single Hf-for-W substitution 1.2 Å under the terminating Si plane of tetragonal WSi$_2$(112) / rev-vdW-DF2 / d$_{min}$(Hf–W): 3.35 angstrom